DFT results

strontium calcium selenide Sr5CaSe6 (P-62m, hexagonal) / HSE / calculated E_g: 2.65 eV
Sr4SbP2 (I-42d, tetragonal), arsenic at the antimony position, sublattice concentration 1/4 / r²SCAN / length of lattice vector a: 9.514 angstrom / c-axis length: 9.402 angstrom / average bond length at the dopant site (8 nearest neighbors): 3.262 angstrom / atomic volume change ΔΩ/Ω_0: -1.591 %
In3Se2 (Fdd2), (100) surface, 9.1 Å film / HSEsol / vacuum work function: 4.45 eV
Hf2VSi2Ge (Cmmm, orthorhombic) / TM / volume: 15.8 A^3/atom
Ca4PAsBr2 (P2/m, monoclinic), neutral vacant calcium site (next to 1 As, 3 Br and 2 P), vs. pure elements, 32 atoms/cell / vdW-DF (remark: doubtful: it includes the strain energy of another functional's geometry) / formation energy E_f: 4.38 eV
(100) La2SbTe3 surface (P4/nmm, tetragonal), 4.4 Å slab / HSE / vacuum work function: 5.38 eV
Sc-Co-Au compound Sc4Co2Au, (0001)-oriented film, ~14 Å thick, indexed on the ordered crystal's axes, outermost Sc replaced by Y / r²SCAN / vacuum work function: 2.34 eV
bismuth molybdenum oxide Bi6MoO12 (R-3, rhombohedral), phosphorus at the oxygen position (next to 2 Bi), sublattice concentration 1/24 / HSE (remark: doubtful: the cells may differ in a second way, such as a distortion that only some of them made, so their differences needn't come from the stated change) / calculated largest energy gap near the Fermi level: 1.574 eV / calculated energy gap between occupied and unoccupied states: 1.574 eV
magnesium silver gallium selenide Mg2AgGaSe4 (I-42m, tetragonal) / mBEEF (remark: doubtful: it includes the strain energy of another functional's geometry) / E_f: -0.95 eV per atom
Cs2PtF4Cl2 (I4/mmm), Rb substituting for Cs, 1 in 8 / HSE (remark: doubtful: it includes the strain energy of another functional's geometry) / substitution energy: 0.15 eV
YZrBi (P4/nmm) / r²SCAN / volume: 26.7 A^3/atom
zinc zirconium germanide Zn2ZrGe2 (Cmcm, orthorhombic) / GGA-PBEsol / average DOS within approximately ±0.2 eV of the Fermi level: 0.296 states/eV per atom